{"formula": "dried amorphous SiO2 with strained, exposed Si sites, 1.4 free OH/nm² and adsorbed O2", "case": "molecular adsorption, coverage 0.69 nm⁻²", "xc": "HSE06-D3//r2SCAN+rVV10", "remark": "the same calculation in r2SCAN+rVV10 missed its lab check; one small patch, and a learned potential made the glass; the surface is metastable, as it has a lower form", "adsorption energy (negative if bound) [eV]": -0.15}
{"formula": "non-crystalline InGaZnO4", "case": "Zn atom (bonded to 5 O; 3.97 Å from the defect) at interstitial H (charge -1; as H on metal; nearest metals Zn at 1.7 Å, In at 1.9 Å, Zn at 2.4 Å, In at 3.1 Å and Ga at 3.5 Å)", "xc": "LAK on r2SCAN geometries", "remark": "such values missed their lab check; a learned potential made the glass; usually not the lowest form at this charge", "⁶⁷Zn quadrupolar coupling constant C_Q [MHz]": 21.7}
{"formula": "diamond cubic Si", "sg": "Fd-3m", "case": "Ge on Si's site next to a vacancy of Si, net spin 1 μB at charge +1 and 0 μB at charge 0", "xc": "HISS", "remark": "the spin is unsure; a lower electronic state was found; such values missed their lab check", "effective harmonic phonon energy of the q = +1 potential energy curve in the +1/0 configuration coordinate diagram [meV]": 14, "E_rel (q = 0, from the q = +1 geometry) [eV]": 0.61, "SHR in charge state 0, from the geometry of charge state +1": 46, "effective harmonic phonon energy of the q = 0 potential energy curve in the +1/0 configuration coordinate diagram [meV]": 13}
{"formula": "monoclinic HfO2", "sg": "P21/c", "case": "Si on Hf's site next to interstitial O, charge 0, at a 4-fold site of O, C1 symmetry, local vibrational mode: the 2nd highest of 2, mainly a stretch of O-Si", "xc": "RPBE at r2SCAN's lattice", "remark": "its lab check passed, but had no case like this; may lie within the host's longitudinal optical band", "harmonic wavenumber [cm⁻¹]": 807}
{"formula": "HF adsorbed on Ru(0001) precovered with 9.8 F per nm²", "case": "1.02 nm² cell", "xc": "rev-vdW-DF2", "remark": "an adsorbed state may be short-lived", "d_min(F–Ru), adsorbate F to surface Ru [Å]": 2.19, "adsorbate F–H bond length [Å]": 1.05}